TaSe2, freestanding sheet, ΔL/L_0 = +2% along the in-plane direction orthogonal to a shortest lattice vector, other dimensions clamped by PET-MAD-S 1.6 (machine-learned potential) → energy difference ΔE with respect to the unstrained lattice 3.276 meV per atom, uniaxial membrane stress (negative in compression) 1.495 N/m
Ag3Pt (Pm-3m), +2.25% biaxial strain in the (001) plane by EAM (force field) → energy difference ΔE with respect to the unstrained lattice 5.244 meV per atom, average in-plane stress (tensile positive) 2.146 GPa
2H-WSe2, +2.4% (0001) biaxial strain by PBE+D3(BJ) → energy difference ΔE with respect to the unstrained lattice 15.46 meV per atom, average in-plane stress (tensile positive) 5.155 GPa
AgMnO2 (Cmcm), +3% (001) biaxial strain by MACE-MPA-0 (machine-learned potential) → energy difference ΔE with respect to the unstrained lattice 13.40 meV per atom, average in-plane stress (tensile positive) 5.042 GPa
AlSc4N5 (R-3m), +2% biaxial strain in the (0001) plane by DFT-r2SCAN → energy difference ΔE with respect to the unstrained lattice 13.73 meV per atom, average in-plane stress (tensile positive) 9.887 GPa
ordered InGa0.5Al0.5O3 (P-6m2), -4.5% (0001) biaxial strain by MACE-MPA-0 (machine-learned potential) → energy difference ΔE with respect to the unstrained lattice 50.50 meV per atom, average in-plane stress (tensile positive) -16.88 GPa
L10 AuAg (P4/mmm), +1.5% uniaxial strain parallel to [100] by MACE-MPA-0 (machine-learned potential) → energy difference ΔE with respect to the unstrained lattice 0.842 meV per atom, uniaxial stress (tension positive) 0.953 GPa
ZrSi2O6 (C222), -2.4% (001) biaxial strain by DFT-PBEsol → energy difference ΔE with respect to the unstrained lattice 6.055 meV per atom, average in-plane stress (tensile positive) -2.294 GPa
W3AlC2 (P63/mmc), +0.75% biaxial strain in the (0001) plane by MACE-MPA-0 (machine-learned potential) → energy difference ΔE with respect to the unstrained lattice 1.587 meV per atom, average in-plane stress (tensile positive) 2.737 GPa
EuNi2As2 (I4/mmm), -1.6% (001) biaxial strain by SevenNet-l3i5 (machine-learned potential) → energy difference ΔE with respect to the unstrained lattice 2.462 meV per atom, average in-plane stress (tensile positive) -1.395 GPa
Ba2TiSnO6 (P4/mmm), +1% biaxial strain in the (001) plane by rigid-ion Morse (force field) → energy difference ΔE with respect to the unstrained lattice 2.062 meV per atom, average in-plane stress (tensile positive) 2.421 GPa
ScTaH2 (Pmmm), -0.75% (001) biaxial strain by PET-OMat-S (machine-learned potential) → energy difference ΔE with respect to the unstrained lattice 0.702 meV per atom, average in-plane stress (tensile positive) -1.335 GPa
chalcopyrite CuInSe2 (I-42d), +1% uniaxial strain along [001] by PET-OMAD-S (machine-learned potential) → energy difference ΔE with respect to the unstrained lattice 0.222 meV per atom, uniaxial stress (tension positive) 0.314 GPa
Cu3Al5 (Pm), -1% uniaxial strain parallel to [100] by EAM (force field) → energy difference ΔE with respect to the unstrained lattice 0.495 meV per atom, uniaxial stress (tension positive) -1.019 GPa
ordered Si0.75Sn0.25 (P-4m2), +1.6% (001) biaxial strain by GFN1-xTB (tight binding) → energy difference ΔE with respect to the unstrained lattice 3.573 meV per atom, average in-plane stress (tensile positive) 1.475 GPa
HfZrSnSe6 (P3m1), +2% (0001) biaxial strain by PET-OMat-S+D3(BJ) (machine-learned potential) → energy difference ΔE with respect to the unstrained lattice 8.335 meV per atom, average in-plane stress (tensile positive) 2.597 GPa